{"compound": "PaCaRb2Se4", "space_group": "P2/m", "method": "HSE", "theoretical least direct gap [eV]": 2.22}